Crystal, Space group, Case, Theory, Largest spin moment on one atom [μB]
wolframite-type InVO4, P2/c, "Li substituting for V, 1 in 4", r2SCAN, 0.601